First-principles data

Pt2Cu2Te3S (I4/mmm); SevenNet-l3i5 (machine-learned potential) (remark: doubtful: the cell and its end members may not have kept one structure); energy of mixing from PtCuTe2 and PtCuS2 in the P4/mmm structure 42.80 meV/atom